Computed values

Compound & Space group & System & Functional & Remark & Result \\
\hline
HfSeTe & P3m1 & at 1.5 GPa & r2SCAN+D3(BJ) & - & lowest optical phonon frequency at Γ (imaginary shown as negative) 21.21 1/cm \\
cubic ZrCu$_{2}$Hg & Fm$\bar{3}$m & - & r2SCAN & without LO-TO splitting & ω$_{max}$(Γ) 201 1/cm \\
tetragonal Ga$_{2}$Te$_{5}$ & I4/m & shear strain of +2.4% between the [001] and [110] directions & PBEsol & - & strain energy 0.952 meV atom⁻¹; σ$_{shear}$ 0.422 GPa \\
YAg2GaS4 & I-4 & - & HSE06 & - & heat of formation -1.00 eV atom⁻¹ \\
Na2NiZnO4 & P2/m & +2.4% uniaxial strain along [100] & r2SCAN & - & atomic volume 10.2 Å^3/atom \\
tetragonal MnNiGa & I4mm & - & OFR2 & - & DOS within ~0.2 eV of E$_{F}$ 0.638 states/eV per atom; mean magnitude of the group velocity on the Fermi surface 3.208 10⁵ m/s; spin polarization P close to the Fermi level -27.42 %; highest spin magnetic moment among all atomic sites 2.774 μ_B \\
tetragonal Ti$_{2}$ZrNi$_{4}$Sb$_{4}$ & I$\bar{4}$2m & - & HSE06 & - & atomic volume 18.7 Å^3/atom \\
tetragonal LiN$_{3}$ & I4/mcm & - & PBEsol & - & m$_{e}$* 1.00 m_e \\
orthorhombic Cs$_{2}$TlCl$_{3}$ & Immm & - & SCAN+rVV10 & - & atomic volume 38.0 Å^3/atom \\
CdGePAs & I212121 & - & PET-OMAD-S (machine-learned potential) & - & average lattice thermal conductivity at 300 K 7.278 W/m·K; average lattice thermal conductivity of the isotopically pure crystal at 300 K 7.433 W/m·K \\
orthorhombic BeCd$_{2}$S$_{2}$Se & Imm2 & - & PBEsol & - & transverse elastic wave velocity in the polycrystal 2.238 km s⁻¹; Debye temperature Θ$_{D}$ from the average sound velocity 267.9 K \\
VMo2 & P-3m1 & - & LAK & - & DOS within ~0.2 eV of E$_{F}$ 0.558 states/eV per atom; mean magnitude of the group velocity on the Fermi surface 5.884 10⁵ m/s \\